First-principles data

With r2SCAN molecular dynamics, we obtain for the recoil ejection of HfF from the surface of fluorinated monoclinic HfO2(-111), with 18.3 F per nm² (kick along the outward normal to the group HfF as a whole with ligands that it shared with its neighbours, which has 4 Hf-O, 3 Hf-F and 1 F-Hf bonds to the surface and whose Hf lies 2.72 Å below the highest atom, 1.31 nm² cell at 0 K) (remark: not checked against measurements) an outward kinetic energy left to the HfF2O once it has escaped (estimated after a recoil of 27.91 eV) of 7.15 eV.